First-principles data

| Compound | Symmetry | Case | Method | Remark | Lattice thermal conductivity κ_L at room temperature including only the force-constant perturbation of the defect [W/(m·K)] |
|---|---|---|---|---|---|
| 4H-SiC | P63mc | In on Si's site, 4H polytype, hexagonal (h) Si site, charge -1, no free-carrier scattering, 1e20 defects/cm³, averaged over directions | PBEsol (partly with r²SCAN force constants) + T-matrix and Boltzmann transport | the same calculation in r2SCAN missed its lab check on dopants that give free carriers; the defect's scattering is probably a little low; from a small supercell, whose images affect the defect strongly | 316 |